When Fe (Im-3m) is measured, the mean surface energy is 2 J/m² (rounded value).
Q: What does PET-OMat-S (machine-learned potential) give for the (001) bcc Fe surface (11.2 Å slab)?
A: The surface energy σ is 2.67 J m⁻².

Task: estimate the GGA-PBE result for the (11-20) surface of Al3N2As (P3m1) (6.5 Å film) (remark: doubtful: it includes the strain energy of another functional's geometry).
Answer: surface energy σ 0.48 J m⁻²

Task: estimate the GGA-PBE result for the (001) surface of MgHf2O5 (Cmcm) (15.7 Å film).
Answer: surface energy σ 1.61 J m⁻²

Measurements on Ag (Fm-3m) find a mean surface energy of 1.14 J/m² (crystal-vapour).
Q: What does WC give for the (0001) surface of hcp Ag (P63/mmc) (7.2 Å film) (remark: doubtful: it includes the strain energy of another functional's geometry)?
A: The surface energy σ is 1.00 J m⁻².

Q: What does PET-MAD-S 1.6 (machine-learned potential) give for the (10-10) surface of delta-AuSn (P63/mmc) (15.3 Å film)?
A: The surface energy σ is 0.69 J m⁻².

Q: What does PBE+D3 give for the (11-20) Al2PAs surface (R3m) (7.9 Å slab) (remark: doubtful: it includes the strain energy of another functional's geometry)?
A: The surface energy σ is 0.95 J m⁻².

Q: What does GGA-PBE give for the (010) GeSi2N4 surface (P21/m) (6.0 Å slab)?
A: The surface energy σ is 2.27 J m⁻².

Q: What does SevenNet-0 (machine-learned potential) give for the (001) C49 TiSi2 surface (7.2 Å slab)?
A: The surface energy σ is 1.41 J m⁻².

Q: What does GGA-PBE give for the (11-20) ZnLa2P2Te surface (P-6m2) (4.6 Å slab)?
A: The surface energy σ is 0.49 J m⁻².

Task: estimate the GGA-PBE result for the (11-20) CdZnTe2 surface (P3m1) (6.7 Å slab).
Answer: surface energy σ 0.18 J m⁻²

Task: estimate the GGA-PBEsol result for the (10-10) MnNbC2 surface (P63/mmc) (7.3 Å slab) (remark: doubtful).
Answer: surface energy σ 2.28 J m⁻²

Task: estimate the Stillinger-Weber (force field) result for the (11-20) Zn2SSe surface (R3m) (7.9 Å slab).
Answer: surface energy σ 1.04 J m⁻²

Task: estimate the GGA-PBEsol result for the (110) β-LiAg surface (Pm-3m) (17.6 Å slab).
Answer: surface energy σ 0.75 J m⁻²

Task: estimate the r²SCAN result for the (11-20) surface of Y4AgHg2In (R-3m) (12.9 Å film).
Answer: surface energy σ 1.00 J m⁻²

Task: estimate the GGA-PBEsol result for the (010) SnSiO4 surface (Cmmm) (6.4 Å slab).
Answer: surface energy σ 1.07 J m⁻²

Task: estimate the PET-OMAD-S (machine-learned potential) result for the (100) In3Al2P5 surface (I-4m2) (6.1 Å slab).
Answer: surface energy σ 0.85 J m⁻²

Task: estimate the MACE-MPA-0 (machine-learned potential) result for the (100) surface of ScGaO3 (C2/m) (12.7 Å film).
Answer: surface energy σ 0.54 J m⁻²

Q: What does PBE+D3(BJ) give for the (001) LiAgF4 surface (P21/c) (4.0 Å slab) (remark: doubtful: it includes the strain energy of another functional's geometry)?
A: The surface energy σ is 0.38 J m⁻².

Q: What does r²SCAN give for the (100) rutile HfO2 surface (P42/mnm) (12.0 Å slab) (remark: doubtful: it includes the strain energy of another functional's geometry)?
A: The surface energy σ is 1.54 J m⁻².

Q: What does PBE+D3 give for the (100) PbSnOF2 surface (Pmmn) (8.0 Å slab) (remark: doubtful: it includes the strain energy of another functional's geometry)?
A: The surface energy σ is 0.40 J m⁻².

Task: estimate the GGA-PBE result for the (11-20) Ta2CSe surface (P-6m2) (9.5 Å slab).
Answer: surface energy σ 1.54 J m⁻²

Q: What does PET-OMAD-S (machine-learned potential) give for the (11-20) MgHg2S2Se surface (P3m1) (8.4 Å slab)?
A: The surface energy σ is 0.29 J m⁻².

Q: What does GGA-PBE give for the (100) Sc4InN5 surface (C2/m) (4.6 Å slab) (remark: doubtful: it includes the strain energy of another functional's geometry)?
A: The surface energy σ is 3.35 J m⁻².

Task: estimate the MACE-MPA-0 (machine-learned potential) result for the (001) Hf2TiN3 surface (Immm) (18.7 Å slab).
Answer: surface energy σ 2.46 J m⁻²